DFT results

Al substituting for Si at the Σ9 (221)[1-10] symmetric tilt grain boundary in fluorite CoSi2, one solute per 1.27 nm² of boundary area by r²SCAN (remark: not checked against measurements) => solute segregation energy to the energetically preferred site from a substitutional site in bulk CoSi2 (negative if bound) -0.39 eV